Simulation summary

At the DFT (r2SCAN) level, V2Ir3Zn in P4/mmm shows a DOS within ~0.2 eV of EF of 0.850 states/eV per atom.
According to DFT (r2SCAN), Ni substituting for In in a sheet of ordered In0.5Ga0.5Te (1/9 substitution) (remark: doubtful) has a substitution energy of 1.84 eV.
According to DFT (r2SCAN), K5HBr4 in I4/mmm has a mean atomic volume of 34.4 Å³/atom.
According to SevenNet-0 (machine-learned potential), Cu substituting for Au in Ba2AuS3 in C2/m (1/5 substitution) has a substitution energy of 0.01 eV.
At the DFT (r2SCAN) level, TaGa2Al in I4/mmm shows a DOS within ~0.2 eV of EF of 0.154 states/eV per atom and an average Fermi velocity of 3.465 10⁵ m/s.
According to rVV10, a 2D sheet of W2Mo3S2Se8 in Cm (2-layer-thick film) has an energy of cleavage of 0.48 J/m^2.
According to MACE-MPA-0 (machine-learned potential), Zr4Ag3Pd5Sn4 in P-43m (remark: doubtful: the cell and its end members may not have kept one structure) has a formation energy referenced to the Fm-3m phases of ZrPd2Sn and ZrAg2Sn of -19.98 meV/atom.
At the MACE-MPA-0 (machine-learned potential) level, MoZn3 in P6_3/mmc shows an E_form of 0.04 eV/atom.